First-principles data

At the r²SCAN+D3(BJ) level, C$_\text{O}$ in hexagonal lanthanum tin oxide (La$_{5}$Sn$_{3}$O) [P6$_{3}$/mcm] (1 out of 4) shows a ΔE$_{sub}$ of 5.4 eV.
According to BEEF-vdW, the (11$\bar{2}$0) surface plane of rhombohedral magnesium hafnium arsenide (MgHfAs$_{2}$) [R3m] (7.6 Å thick layer) has an ionisation energy of 4.5 eV.
According to r²SCAN, tetragonal C3 Mo8 P1 [P422] has an E$_{f}$ of 0.1 eV atom⁻¹.
According to HSE, PuMn2Si2 [I4/mmm] has a calculated bandgap of 0.0 eV.
At the LDA level, a neutral O vacancy (site 1 of 4) in AlSeO4F [P-1] (28-atom cell, from the pure elements) (remark: doubtful: it includes the strain energy of another functional's geometry) shows a formation energy E$_{f}$ of 1.1 eV.
At the HISS level, a thin film exposing the (100) face of intermetallic Ti$_{2}$Pd$_{2}$Ag (about 15 Å thick, orientation given in the ordered crystal's axes, with gold in place of the outermost palladium) shows a density of states within about 0.2 eV of the Fermi energy of 0.394 states/eV per atom, a spin polarization near the Fermi level of -3.78 % and a largest atomic spin magnetic moment of 1.568 μ_B.
At the HSE level, N$_\text{O}$ (site 2 of 2) in triclinic tantalum vanadium molybdenum oxide (TaV$_{2}$MoO$_{6}$) [P1] (1 out of 18) (remark: doubtful: it includes the strain energy of another functional's geometry) shows a ΔE$_{sub}$ of 2.9 eV.
According to GGA-PBEsol, the (111) surface plane of L12 YPd$_{3}$ [Pm$\bar{3}$m] (7.0 Å thick layer) has a density of states within about 0.2 eV of the Fermi energy of 0.510 states/eV per atom.
According to r²SCAN, orthorhombic intermetallic AgAuSn$_{2}$ [Pnnm] has a D$_{calc}$ of 9.767 g/cm3, a ⟨d$_{NN}$⟩ of 2.835 Å, an avg. distance from Au to its 8 NNs of 2.860 Å and an avg. distance from Ag to its 8 NNs of 2.860 Å.
According to r²SCAN, rhombohedral ordered K$_{0.8}$Na$_{0.2}$At [R$\bar{3}$m] has a directionally averaged hole effective mass (harmonic mean) of 0.980 m0.
According to MACE-MPA-0 (machine-learned potential), tetragonal Ba1 Ca2 O1 Sb2 Sr1 [I4mm] (remark: without LO-TO splitting) has a maximum zone-center phonon frequency (no LO-TO splitting) of 284 cm⁻¹.
At the r²SCAN level, monoclinic Al3 As6 B1 Ga2 [Pm] shows a calculated largest energy gap near the Fermi level of 0.834 eV and a calculated E$_{gap}$ (HOMO-LUMO) of 0.834 eV.